| crystal | space group | system | functional | remark | result |
|---|---|---|---|---|---|
| initially clean Ru(10-10) surface with O at a coverage of 6.5 × 10¹⁴ cm⁻² | - | recoil ejection of O from the surface, single trajectory, topmost O bonded to 3 Ru atoms of the slab and given 6.101 eV of kinetic energy along the outward normal, 0.92 nm² supercell, T = 0 K | r2SCAN molecular dynamics | - | greatest force pulling the O back 4.69 eV/Å; rise of the O at the greatest force 0.62 Å; angle of its flight from the normal (as the O comes clear) 52 degrees; kinetic energy of its lateral motion (as the O comes clear) 0.37 eV; kinetic energy of the slab (as the O comes clear) 0.12 eV; largest displacement in the slab (as the O comes clear) 0.20 Å |
| InGaZnO4 | P2/m | W on In's site next to Zn on Ga's site, with its cations ordered, on the In site with 6 O neighbours at a mean 2.19 Å, net spin 0 μB at charge +2 and 1 μB at charge +1 | r2SCAN + one-dimensional multiphonon theory with HSE06 coupling | such values missed their lab check badly, and real capture can be far faster | direct multiphonon capture cross-section at 300 K (hole capture at charge +1) 1.1e-22 cm² |